DFT results

r2SCAN gives Pd9Pt3Sr (C2/m) a Sr 4d PDOS at EF (states/eV/Sr atom) of 0.13, a Pd 4d PDOS at EF (states/eV/Pd atom) of 1.12 and a Pt 5d PDOS at EF (states/eV/Pt atom) of 1.32.